First-principles data

Formula  Symmetry  System  Theory  Remark  log10 of the equilibrium concentration of dissolved F in atoms per host atom at 100 °C  log10 of the equilibrium concentration of dissolved F in atoms per host atom at 400 °C  log10 of the equilibrium concentration of dissolved F in atoms per host atom at 800 °C
Nb  Im-3m  F trapped at a vacancy, vacancies in equilibrium, under 1 bar of F2, if no compound forms  PBEsol on rescaled r2SCAN geometries  not checked against measurements; beyond the dilute limit, so only a formal value  5.3  1.5  -0.1